compound & system & functional & remark & result \\
\hline
neutral He atom interacting with a neutral Tl atom in vacuum & lowest electronic state found, relative to the separated-atom limit & scalar-relativistic MP2 & not checked against measurements; lacks spin-orbit coupling, which matters here & E_int at R = 1.2 Å 12.35 eV; E_int at R = 1.3 Å 8.459 eV; E_int at R = 1.4 Å 5.865 eV; E_int at R = 1.5 Å 4.107 eV; E_int at R = 1.6 Å 2.896 eV; E_int at R = 1.8 Å 1.455 eV \\
amorphous InGaZnO4 (cooled at 270 K/ps) & Zn atom (neighbours O at 1.92, 1.98 and 2.00 Å; H at 1.70 Å; nearest metal Zn at 2.82 Å; 1.7 Å from the defect) at interstitial H (charge -1; as H on metal; nearest metals Zn at 1.7 Å, In at 1.8 Å, Ga at 2.5 Å, Zn at 3.3 Å and Zn at 3.3 Å) & LAK ΔSCF on r2SCAN geometries & not checked against measurements; a learned potential made the glass; usually not the lowest form at this charge; without the cell's charged background, about 0.2 eV higher per unit of positive charge & Zn 2p core-level shift (CLS) from the mean Zn binding energy in the pristine film 0.23 eV \\
RhCl3 adsorbed on Rh(111) & - & RPBE//rev-vdW-DF2 & the same calculation in rev-vdW-DF2 missed its lab check on binding energies; some starts fell apart, so it may be short-lived & free energy of adsorption with harmonic vibrational contributions at 200 °C and 10 Pa -1.72 eV; free energy of adsorption with harmonic vibrational contributions at 300 °C and 10 Pa -1.44 eV; free energy of adsorption with harmonic vibrational contributions at 400 °C and 10 Pa -1.17 eV \\
transition state of the gas-phase addition Mo((CH3)3CN)2(N(CH3)2)2 + H2O → Mo((CH3)3CNH)((CH3)3CN)(N(CH3)2)2(OH) & on the singlet potential energy surface & ωB97X-D3(BJ) & - & absolute value of the imaginary frequency 1276 cm-1; bond length d_Mo–H of the additional bond between the two reacting species 2.17 Å; Mayer bond order for the additional inter-reactant Mo-H bond 0.12; q_Hirshfeld (first reactant fragment) 0.15 e \\
neutral Na atom interacting with a neutral Tl atom in vacuum & lowest electronic state found, relative to the separated-atom limit & scalar-relativistic CCSD(T) & not checked against measurements & E_int at R = 0.5 Å 1361.7 eV \\
oxygen vacancy (V_O) in amorphous indium gallium zinc oxide with In:Ga:Zn = 1:1:2 & averaged over oxygen sites bound to 1 indium, 1 gallium and 2 zinc atoms & r2SCAN meta-GGA & a learned potential made the glass; not checked against measurements & ΔE vs the average O site for the +2 charge state -0.02 eV \\
step in which adsorbed CCHCHCHC(C)CHC and adsorbed O react to give adsorbed CCHC(C)CHCHCC and adsorbed OH on Ru(0001) & - & harmonic transition-state theory on r2SCAN+rVV10//rev-vdW-DF2 & the same calculation in rev-vdW-DF2 missed its lab check on barriers & log10 of the forward reaction rate per site in s⁻¹ at unit coverages and 200 °C -8.1; log10 of the forward reaction rate per site in s⁻¹ at unit coverages and 300 °C -4.3; log10 of the forward reaction rate per site in s⁻¹ at unit coverages and 400 °C -1.6; log10 of the backward rate constant in site⁻¹ s⁻¹ at 300 °C and unit coverages 2.8 \\
fcc Cu Σ9 (114)[11̄0] symmetrical tilt grain boundary with Ag impurity & substitutional at a Cu site 0.6 Å from the GB plane, one solute per 1.08 nm² & r2SCAN meta-GGA & this method missed its lab check & segregation energy relative to a substitutional site in bulk Cu (negative = favorable segregation) 0.01 eV \\
B1 MgO & O-site Se, charge state q = 0 & r2SCAN + T-matrix & not checked against measurements & frequency of resonant phonon scattering 5.1 THz \\
a-Ga-Zn-O (cation ratio Ga:Zn = 1:2) & Zn atom (bonded to 4 O; 2.83 Å from the defect) at interstitial H (charge -1; as H on metal; nearest metals Ga at 1.6 Å, Zn at 1.8 Å, Zn at 2.8 Å, Ga at 2.9 Å and Ga at 2.9 Å) & HSE06 on r2SCAN geometries & such values missed their lab check; a learned potential made the glass; usually not the lowest form at this charge & ⁶⁷Zn quadrupolar coupling constant C_Q 19.7 MHz \\
the aqueous cleavage of the Si-O bond of Si(OH)3-OH by NH2OH (by its O) & 3 further explicit waters, etchant at 1 mol/L, an alternative to the lowest path found, associative path & PBE0-D3(BJ)/SMD//B3LYP-D4 & this method missed its lab check; a structure keeps a stray imaginary mode & activation free energy at 25 °C (largest rise from the reactants or any earlier minimum) 73.4 kJ/mol \\
lone Pb atom on a substrate-free pristine 1H-MoTe₂ single layer & - & r2SCAN+rVV10 & this method missed its lab check & Eb at the lowest-energy site, relative to the free atom (positive = bound) 1.13 eV; saddle-point energy for permeation relative to the free atom 2.45 eV; relative energy of the deepest site (zero: Pb atom in its bulk) 1.97 eV; E_f of the penetration transition state (μ_Pb = bulk Pb) 5.55 eV \\